the reaction CH* → C* + H* on Cu(111) was studied in harmonic transition-state theory on RPBE//rev-vdW-DF2, where its decadic logarithm of the forward rate coefficient in s⁻¹ at 200 °C equals -6.9, its decadic logarithm of the forward rate coefficient in s⁻¹ at 300 °C equals -3.4, its decadic logarithm of the forward rate coefficient in s⁻¹ at 400 °C equals -0.9 and its log10 of the reverse rate constant in s⁻¹ at 300 °C, per site at unit coverages equals 7.8.
the dissociation step *CHCHCCHCHCHC → *CCHCHCHC + *C$_2$H$_2$ on the (111) facet of Rh was studied in harmonic transition-state theory on optB88-vdW//rev-vdW-DF2 (remark: the same calculation in rev-vdW-DF2 missed its lab check on barriers), where its decadic logarithm of the forward rate coefficient in s⁻¹ at 200 °C equals 2.6, its decadic logarithm of the forward rate coefficient in s⁻¹ at 300 °C equals 4.6, its decadic logarithm of the forward rate coefficient in s⁻¹ at 400 °C equals 6.0 and its log10 of the reverse rate constant in s⁻¹ at 300 °C, per site at unit coverages equals 2.9.
Within harmonic transition-state theory on optB88-vdW//rev-vdW-DF2, the dissociation step *CCC(C)CCHCO → *CHCC(C)CC + *CO on the (10$\bar{1}$1) facet of Ru (remark: the same calculation in rev-vdW-DF2 missed its lab check on barriers) is found to have a decadic logarithm of the forward rate coefficient in s⁻¹ at 200 °C of 7.2, a decadic logarithm of the forward rate coefficient in s⁻¹ at 300 °C of 8.4, a decadic logarithm of the forward rate coefficient in s⁻¹ at 400 °C of 9.3 and a log10 of the reverse rate constant in s⁻¹ at 300 °C, per site at unit coverages of 0.2.
the reaction WCp2* + O* → W(Cp)* + cyclo[CH(O)CHCHCHCH]* on W(110) was studied in harmonic transition-state theory on r2SCAN+rVV10//rev-vdW-DF2 (remark: the same calculation in rev-vdW-DF2 missed its lab check on barriers; the saddle is only one stage's, and another may be higher; DFT didn't follow the whole path), where its log10 of the forward rate constant in s⁻¹ at 200 °C, per site at unit coverages equals -14.6, its log10 of the forward rate constant in s⁻¹ at 300 °C, per site at unit coverages equals -9.9, its log10 of the forward rate constant in s⁻¹ at 400 °C, per site at unit coverages equals -6.5 and its log10 of the reverse rate constant in s⁻¹ at 300 °C, per site at unit coverages equals 5.6.
Within harmonic transition-state theory on optB88-vdW//rev-vdW-DF2, the reaction Mo(N(CH3)2)4* + H* → Mo(N(CH3)2)3* + HN(CH3)2* on Mo(110) precovered with 11.4 H per nm² (supercell area of 1.75 nm²) (remark: the same calculation in rev-vdW-DF2 missed its lab check on clean surfaces' barriers; may be too fast, as any rise to the separated fragments isn't counted) is found to have a log10 of the forward rate constant in s⁻¹ at 200 °C, per site at unit coverages of -2.3, a log10 of the forward rate constant in s⁻¹ at 300 °C, per site at unit coverages of 0.3 and a log10 of the forward rate constant in s⁻¹ at 400 °C, per site at unit coverages of 2.2.
CH$_3$CCH$_2$* dissociation to CH$_3$CCH* + H* on the CoSi(100) surface exposing both Co and Si was studied in harmonic transition-state theory on rev-vdW-DF2 (remark: this method missed its lab check on barriers), where its decadic logarithm of the forward rate coefficient in s⁻¹ at 200 °C equals 2.7, its decadic logarithm of the forward rate coefficient in s⁻¹ at 300 °C equals 4.5, its decadic logarithm of the forward rate coefficient in s⁻¹ at 400 °C equals 5.8 and its log10 of the reverse rate constant in s⁻¹ at 300 °C, per site at unit coverages equals 9.5.
*CH$_3$NHCH$_2$CH$_2$N(CH$_3$)CH$_3$ → *CH$_3$N(CH$_3$)CH$_2$CH$_2$NCH$_3$ + *H on CoSi$_2$(111) (Si-terminated) was studied in harmonic transition-state theory on RPBE//rev-vdW-DF2, where its decadic logarithm of the forward rate coefficient in s⁻¹ at 200 °C equals 7.0, its decadic logarithm of the forward rate coefficient in s⁻¹ at 300 °C equals 8.1, its decadic logarithm of the forward rate coefficient in s⁻¹ at 400 °C equals 8.9, its log10 of the reverse rate constant in s⁻¹ at 300 °C, per site at unit coverages equals 6.7 and its log10 of the reactive uptake coefficient per gas-surface collision at T = 300 °C equals -11.4.
Within harmonic transition-state theory on optB88-vdW//rev-vdW-DF2, the reaction Mo(N(CH3)2)N* → Mo(N(CH3)2)* + N* on Mo/N-terminated β-Mo2N(001) (remark: the same calculation in rev-vdW-DF2 missed its lab check on barriers) is found to have a decadic logarithm of the forward rate coefficient in s⁻¹ at 200 °C of 0.3, a decadic logarithm of the forward rate coefficient in s⁻¹ at 300 °C of 2.5, a decadic logarithm of the forward rate coefficient in s⁻¹ at 400 °C of 4.1 and a log10 of the reverse rate constant in s⁻¹ at 300 °C, per site at unit coverages of 6.3.
the reaction Ta(N(CH3)2)* + H* → Ta* + HN(CH3)2* on Si-terminated TaSi2(10-12) was studied in harmonic transition-state theory on optB88-vdW//rev-vdW-DF2 (remark: the same calculation in rev-vdW-DF2 missed its lab check on barriers; the saddle is only one stage's, and another may be higher; DFT didn't follow the whole path), where its log10 of the forward rate constant in s⁻¹ at 200 °C, per site at unit coverages equals -7.9, its log10 of the forward rate constant in s⁻¹ at 300 °C, per site at unit coverages equals -4.2, its log10 of the forward rate constant in s⁻¹ at 400 °C, per site at unit coverages equals -1.7 and its log10 of the reverse rate constant in s⁻¹ at 300 °C, per site at unit coverages equals 7.6.
*CH$_3$CHC → *CH$_2$CHC + *H on RuAl(100) (Al-terminated) was studied in harmonic transition-state theory on RPBE//rev-vdW-DF2, where its decadic logarithm of the forward rate coefficient in s⁻¹ at 200 °C equals -1.1, its decadic logarithm of the forward rate coefficient in s⁻¹ at 300 °C equals 1.2, its decadic logarithm of the forward rate coefficient in s⁻¹ at 400 °C equals 2.8 and its log10 of the reverse rate constant in s⁻¹ at 300 °C, per site at unit coverages equals 0.5.
the dissociation of adsorbed CHNH into adsorbed HCN and H on Co(0001) was studied in harmonic transition-state theory on optB88-vdW//rev-vdW-DF2 (remark: the same calculation in rev-vdW-DF2 missed its lab check on barriers), where its decadic logarithm of the forward rate coefficient in s⁻¹ at 200 °C equals 2.5, its decadic logarithm of the forward rate coefficient in s⁻¹ at 300 °C equals 4.4, its decadic logarithm of the forward rate coefficient in s⁻¹ at 400 °C equals 5.8 and its log10 of the reverse rate constant in s⁻¹ at 300 °C, per site at unit coverages equals 0.5.
HCHO* ⟶ HCO* + H* at the Si-terminated (011) facet of PtSi (lattice constants b < a < c) was studied in harmonic transition-state theory on RPBE//rev-vdW-DF2, where its decadic logarithm of the forward rate coefficient in s⁻¹ at 200 °C equals -2.1, its decadic logarithm of the forward rate coefficient in s⁻¹ at 300 °C equals 0.5, its decadic logarithm of the forward rate coefficient in s⁻¹ at 400 °C equals 2.4, its log10 of the reverse rate constant in s⁻¹ at 300 °C, per site at unit coverages equals 4.9 and its log10 of the reactive uptake coefficient per gas-surface collision at T = 300 °C equals -4.3.
Within harmonic transition-state theory on rev-vdW-DF2, the reaction Ir(CH2CHCH2)3* → Ir(CH2CHCH2)2(CH2CHCH)* + H* on Ir(111) (remark: this method missed its lab check on barriers; the barrier may be too low, as DFT didn't follow the whole path; no saddle, as the path falls straight to the products) is found to have a decadic logarithm of the forward rate coefficient in s⁻¹ at 200 °C of 9.6, a decadic logarithm of the forward rate coefficient in s⁻¹ at 300 °C of 10.0, a decadic logarithm of the forward rate coefficient in s⁻¹ at 400 °C of 10.3, a log10 of the reverse rate constant in s⁻¹ at 300 °C, per site at unit coverages of -13.4 and a log10 of the reactive uptake coefficient per gas-surface collision at T = 300 °C of 0.0.
Within harmonic transition-state theory on RPBE//rev-vdW-DF2, Ti(NH$_3$)Cl$_3$* dissociation to Ti(NH$_2$)Cl$_3$* + H* on the TiN(100) surface exposing both N and Ti is found to have a decadic logarithm of the forward rate coefficient in s⁻¹ at 200 °C of 6.9, a decadic logarithm of the forward rate coefficient in s⁻¹ at 300 °C of 7.8, a decadic logarithm of the forward rate coefficient in s⁻¹ at 400 °C of 8.4 and a log10 of the reverse rate constant in s⁻¹ at 300 °C, per site at unit coverages of 2.4.
Within harmonic transition-state theory on r2SCAN+rVV10//rev-vdW-DF2, the elementary step CHNH$_2$(ad) → NH$_2$(ad) + CH(ad) on ε-TaN(10$\bar{1}$1) terminated by N atoms (remark: the same calculation in rev-vdW-DF2 missed its lab check on barriers) is found to have a decadic logarithm of the forward rate coefficient in s⁻¹ at 200 °C of 9.2, a decadic logarithm of the forward rate coefficient in s⁻¹ at 300 °C of 9.9, a decadic logarithm of the forward rate coefficient in s⁻¹ at 400 °C of 10.4 and a log10 of the reverse rate constant in s⁻¹ at 300 °C, per site at unit coverages of -5.7.
Within harmonic transition-state theory on r2SCAN+rVV10//rev-vdW-DF2, *CH$_3$N → *CH$_3$ + *N on Al$_3$Ti(110) (Al-terminated) (remark: the same calculation in rev-vdW-DF2 missed its lab check on barriers) is found to have a decadic logarithm of the forward rate coefficient in s⁻¹ at 200 °C of -6.3, a decadic logarithm of the forward rate coefficient in s⁻¹ at 300 °C of -2.8, a decadic logarithm of the forward rate coefficient in s⁻¹ at 400 °C of -0.4 and a log10 of the reverse rate constant in s⁻¹ at 300 °C, per site at unit coverages of -3.2.